DFT results

1. Pb3SnO6 (space group R-3), +2% uniaxial strain along [11-20]: r2SCAN+rVV10 cell volume per atom 14 Å3/atom
2. Y4Cu2LiAgC2 (space group I4/mmm): BEEF-vdW cell volume per atom 19 Å3/atom